Simulation summary

## Ca2Sn4Se3S3 [P2/m]
GGA-PBEsol results
shear modulus (Hill average): 31.79 GPa
Young's modulus (Hill average): 80.52 GPa
Poisson's ratio (Hill average): 0.266
longitudinal speed of sound in a polycrystal: 4.514 km/s
transverse speed of sound in a polycrystal: 2.547 km/s

## scandium(III) telluride [R-3c]
GGA-PBEsol results
shear modulus (Hill average): 24.39 GPa
Young's modulus (Hill average): 63.19 GPa
elastic constant C11: 75.98 GPa
elastic constant C12: 32.91 GPa
elastic constant C13: 40.81 GPa
elastic constant C33: 85.49 GPa

## Mg4Ag4Bi3Sb [I4mm]
GGA-PBEsol results
volume: 22.7 Å³ per atom

## HfAu4Ag [C2/m]
GAM results
volume: 19.1 Å³ per atom